DFT results

r²SCAN+U gives NpZr2F11 (Ibam) a hull distance of 20 meV per atom and a density of 4.78 g/cm³.